Computed values

PET-OMAD-S+D3(BJ) (machine-learned potential) predicts that rhombohedral lanthanum gallate (R-3c, No. 167) (+2.4% isotropic strain within the (0001) plane) has an elastic strain energy of 11.97 meV/atom and an average in-plane normal stress (+ tensile, − compressive) of 6.183 GPa. MACE-MPA-0+D3(BJ) (machine-learned potential) predicts that CdZnPbO<sub>4</sub> (Pmma, No. 51) has a Hill shear modulus of 37.59 GPa, a Young's modulus (Voigt–Reuss–Hill average) of 102.2 GPa, a ν<sub>H</sub> of 0.360, a polycrystalline longitudinal sound velocity of 4.720 km/s, a v<sub>t</sub> (polycrystal) of 2.207 km/s and a Debye temperature from elastic wave velocities of 308.4 K.